Q: What does PET-OMAD-S (machine-learned potential) give for calcium magnesium silicide in P4/nmm (remark: without LO-TO splitting)?
A: The highest-frequency Γ mode without LO–TO splitting is 310 1/cm.

Task: estimate the MACE-MPA-0 (machine-learned potential) result for TiGeO₄ in Cmmm (remark: without LO-TO splitting).
Answer: highest-frequency Γ mode without LO–TO splitting 773 1/cm